Computed values

an O vacancy with added H near the interface of amorphous Al2O3 on amorphous SiO2, 2.6 Å into the amorphous Al2O3 from interface 1 by r2SCAN meta-GGA (remark: one site in one model; includes a wider rearrangement of the stack; an unsure charge correction; not checked against measurements) => H dissociation energy to interstitial H 2.1 Å into a-Al2O3, E_F at the CBM of a-Al2O3 0.11 eV